First-principles data

Compound & Symmetry & System & Functional & Distance between the Sn-O neighbours that the load stretches most (at 0% shear strain) [Å] & Distance between the Sn-O neighbours that the load stretches most (at 1.4% shear strain) [Å] & Distance between the Sn-O neighbours that the load stretches most (at 3.5% shear strain) [Å] & Distance between the Sn-O neighbours that the load stretches most (at 7% shear strain) [Å] & Distance between the Sn-O neighbours that the load stretches most (at 10.5% shear strain) [Å] & Distance between the Sn-O neighbours that the load stretches most (at 14% shear strain) [Å] \\
\hline
tin dioxide & P4$_{2}$/mnm, No. 136 & rutile-type structure, shear on (010) along [001], other stresses relaxed & r²SCAN & 2.060 & 2.061 & 2.062 & 2.066 & 2.073 & 2.083 \\